{"compound": "AgHg2InS4 (010)", "space_group": "Cm, no. 8", "system": "film 10.3 angstroms in thickness", "method": "PET-MAD-S 1.6+D3(BJ) (machine-learned potential)", "surface energy [J/m2]": 0.37}
{"compound": "C2CuSbSc4", "space_group": "P-6m2, no. 187", "system": "Ga_Sb, substituted fraction x = 1/4", "method": "HSE", "substitution energy [eV]": 0.24}
{"compound": "Pd3PtSi8", "space_group": "C2/m", "method": "r²SCAN", "density [g/cm³]": 6.442, "mean distance to the nearest neighbour [Å]": 2.396, "lattice constant a [Å]": 11.44, "lattice constant b [Å]": 5.564, "lattice constant c [Å]": 8.277, "β of the conventional cell [°]": 133.7}
{"compound": "GeNiPd", "space_group": "P4/nmm, no. 129", "system": "Bi_Ni, substituted fraction x = 1/8", "method": "BEEF-vdW", "density of states within about 0.4 eV of the Fermi level [states/eV per atom]": 0.464}
{"compound": "InLa2Pd3Si4", "space_group": "P-4m2, no. 115", "system": "Cu_Pd (5-fold site), substituted fraction x = 1/12", "method": "HSE", "density of states within about 0.4 eV of the Fermi level [states/eV per atom]": 0.255}
{"compound": "AlHf5Pb2 (101)", "space_group": "I4/mcm, no. 140", "system": "film 7.4 angstroms in thickness", "method": "r²SCAN", "density of states within about 0.2 eV of the Fermi level [states/eV per atom]": 0.752}
{"compound": "ordered TiPtGe0.6Si0.4", "space_group": "R3m, no. 160", "method": "BLYP", "remark": "doubtful: it includes the strain energy of another functional's geometry", "formation energy [eV/atom]": -0.84}
{"compound": "Hf3N6TaZr2", "space_group": "P3m1, no. 156", "system": "P_N (site 1 of 6), with 16.7% phosphorus", "method": "r²SCAN", "lattice constant a [Å]": 3.175, "lattice constant c [Å]": 17.17, "mean distance from the doped site to its 6 nearest neighbours [Å]": 2.569, "change in volume per atom [%]": 8.057}